[r2SCAN with HSE06 band edges] disilicon dinitride oxide [Cmc21, No. 36], substitutional P impurity at the N site (remark: further charges may be stable): E(+/0) - E_VBM = 0.92 eV, E_CBM - E(+/0) = 5.69 eV, E(0/2-) - E_VBM = 5.79 eV, E_CBM - E(0/2-) = 0.82 eV
[r2SCAN with HSE06 band edges] Ca1 F8 In2 [C2/m, No. 12], substitutional O impurity at the F site, site 8j at 0.14 0.19 0.32 (remark: further charges may be stable): E(0/-) - E_VBM = 3.97 eV, E_CBM - E(0/-) = 2.93 eV
[DD-RSH-CAM] Al2O3 [Pna21], O vacancy, site 4a at 0.02 0.17 0.14: E(-/2-) - E_VBM = 8.54 eV, E_CBM - E(-/2-) = 0.53 eV
[r2SCAN+rVV10 with HSE06 band edges] CdSnAsP [I212121], Li on Cd's site: E(0/-) - E_VBM = 0.03 eV, E_CBM - E(0/-) = 0.72 eV
[HSE] zirconium(IV) oxide [Pca21, No. 29], substitutional Nb impurity at the Zr site: E(+/0) - E_VBM = 3.69 eV, E_CBM - E(+/0) = 1.81 eV, E(0/-) - E_VBM = 4.25 eV, E_CBM - E(0/-) = 1.25 eV
[r2SCAN+rVV10 with HSE06 band edges] C16H12N2O8 [P-1, No. 2], O monovacancy, site 2i at 0.31 0.17 0.72 (remark: Its formation energy is below zero at every Fermi level, so either the crystal takes up this defect in bulk, or a competing phase that would limit it isn't listed): E(+/0) - E_VBM = 0.68 eV, E_CBM - E(+/0) = 2.56 eV
[r²SCAN] aluminium nitride, vacancy-Si pair (V_N–Si_Al) (remark: Si_Al–v_N(-4) may not be converged): E(3-/4-) - E_VBM = 5.01 eV
[r2SCAN with HSE06 band edges] trilithium niobate [P2/c, No. 13], substitutional Ti impurity at the Nb site (remark: further charges may be stable): E(0/-) - E_VBM = 1.37 eV, E_CBM - E(0/-) = 4.11 eV
[r2SCAN+rVV10 with HSE06 band edges] Al1 Ga2 Sb3 [I-4m2, No. 119], Sb-on-Ga antisite: E(2+/+) - E_VBM = 0.33 eV, E_CBM - E(2+/+) = 0.85 eV, E(+/0) - E_VBM = 0.76 eV, E_CBM - E(+/0) = 0.42 eV, E(0/-) - E_VBM = 1.17 eV, E_CBM - E(0/-) = 0.01 eV
[HSE] wolframite indium orthoniobate, substitutional Cl impurity at the O site, site 4g at 0.24 0.12 0.6: E(+/0) - E_VBM = 4.02 eV, E_CBM - E(+/0) = 0.85 eV, E(0/-) - E_VBM = 4.21 eV, E_CBM - E(0/-) = 0.67 eV
[DD-RSH-CAM] zircon-type yttrium vanadate, interstitial H: E(+/0) - E_VBM = 3.23 eV, E_CBM - E(+/0) = 3.08 eV
[DD-RSH-CAM] lead zirconate titanate 50/50 [R3m, No. 160], interstitial Mo (remark: further charges may be stable): E(+/-) - E_VBM = 3.77 eV, E_CBM - E(+/-) = 0.59 eV
[r2SCAN with HSE06 band edges] orthorhombic perovskite strontium tin oxide [Pnma, No. 62], native Sn interstitial (remark: further charges may be stable): E(4+/2+) - E_VBM = 2.20 eV, E_CBM - E(4+/2+) = 1.34 eV, E(2+/+) - E_VBM = 3.46 eV, E_CBM - E(2+/+) = 0.08 eV, E(+/0) - E_VBM = 3.51 eV, E_CBM - E(+/0) = 0.02 eV
[PBE0] β-gallium sesquioxide [C2/m, No. 12], Hf-Be pair (Hf_Ga–Be_Ga): E(+/0) - E_VBM = 1.12 eV
[DD-RSH-CAM] O25 Ta9 V1 [I-4, No. 82], O monovacancy, site 8g at 0.18 0.78 0.01 (remark: further charges may be stable): E(2+/+) - E_VBM = 3.11 eV, E_CBM - E(2+/+) = 2.18 eV
[r2SCAN with HSE06 band edges] SrS3 [P-421m], O on S's site, site 4e at 0.18 0.68 0.47 (remark: further charges may be stable): E(+/0) - E_VBM = 0.69 eV, E_CBM - E(+/0) = 1.90 eV